Computed values

Q: What does r2SCAN give for w-GaN:Nd with Nd at 16.7% of cation sites (stress-free, Ga40Nd8N48 SQS supercell, one configuration, monodomain) (remark: not checked against measurements)?
A: The piezoelectric stress coefficient e33 is 0.96 C/m², the piezoelectric stress coefficient e31 is -0.50 C/m², the piezoelectric stress coefficient e15 is -0.37 C/m² and the e31,f is -0.85 C/m².